bilayer of WSSe (S-W-Se from the bottom) on WSSe (Se-W-S from the bottom) sliding from AbA BaB to AbA CbC stacking, stacking sequence read from the bottom up, capital letters denote anions by LDA (remark: not checked against measurements) → lattice constant (fixed at the monolayer value) 3.191 Å, energy barrier along the sliding pathway from the AbA BaB-stacked structure 26.47 meV per unit cell, sliding energy barrier per unit area from AbA BaB stacking 3.002 meV/Å², sliding energy barrier from AbA CbC stacking 6.15 meV per unit cell, maximum interlayer shear stress for sliding out of AbA BaB stacking 654 MPa